First-principles data

actinium iron aluminum oxide (Ac$_2$FeAlO$_6$) (No. 123) by r²SCAN+U -> magnetic moment per atom 0.00 Bohr magnetons per atom
lithium nickel iron fluoride (Li$_2$NiFe$_3$F$_{12}$) (No. 3) by r²SCAN+U -> E$_f$ -2.67 eV per atom